Simulation summary

r²SCAN+SOC predicts that MoSi2-type Au2Al in I4/mmm has a density of states N(E) averaged over approximately E_F ± 0.4 eV of 0.233 states/eV per atom.

PBEsol+DMFT predicts that FeCoMn4 in P21/m has a largest persistent d-electron local moment in the paramagnet of 0.930 μ_B, a largest instantaneous d-shell magnetic moment of 2.241 μ_B and a mass enhancement m*/m of 1.965.